Calculated properties

Within HSE06 hybrid DFT, a (110)-oriented film of Ir2CoGe4 (around 10 Å in thickness, indices relative to the ordered structure's axes) is found to have a work function φ of 4.73 eV.
tetragonal Zr4ZnSb(101) surface (P4/mcc) (t_film = 6.5 Å) was studied in SG4, where its work function φ equals 3.58 eV.
Within r2SCAN meta-GGA, tetragonal Ti4WMn5(110) surface (P4/mmm) (t_film = 8.3 Å) (remark: doubtful) is found to have a work function φ of 4.68 eV.
Within GGA-PBEsol, a (001)-oriented film of LaZn2In (ca. 8 Å thick, in the ordered crystal's own setting, outermost In sites occupied by Cd) is found to have a work function φ of 3.61 eV.